Cs2LiInH6 (R-3m) by DFT (r2SCAN) → V/N 16.7 Å^3/atom
KLiN6 (C2/m) by a learned potential, which relaxed it where DFT didn't → MLIP-relaxed volume 14.31 Å^3/atom, E_form (relaxed and evaluated with an ML potential) 0.023 eV per atom, MLIP E_hull (MLIP-relaxed structure) 121 meV atom⁻¹
vesignieite BaCu3V2O8(OH)2 (C2/m) by DFT (r2SCAN) → enthalpy of formation -1.86 eV per atom
Ba2CuNiO4 (barium copper nickel oxide) (I-42m) by DFT (PBE) → magnetization M 0.07 μB per atom
Li2PdO2 (lithium palladium oxide) (I4/mmm) by DFT (r2SCAN) → magnetization M 0.19 μB per atom
NaNi2O4 (P21/m) by DFT (r2SCAN) → enthalpy of formation -1.27 eV per atom
YVB4 (Cmmm) by DFT (r2SCAN) → density 5.07 g cm⁻³, formation energy with respect to competing phases -15 meV atom⁻¹, energy of cohesion 6.36 eV per atom, DOS at EF 0.18 per eV per atom
Sr3YTi2O8 (strontium yttrium titanium oxide) (P4mm) by DFT (r2SCAN) → V/N 13.3 Å^3/atom